Compound & Symmetry & Functional & Result \\
\hline
Zr2Hf2S7Se & Cm & HSE & average volume per atom 23.7 Å³ per atom \\
Ti$_{2}$NiCd$_{5}$ & #139 & MACE-MPA-0 (machine-learned potential) & lowest ω$_{opt}$(Γ) (< 0 if imaginary) 68.66 cm-1 \\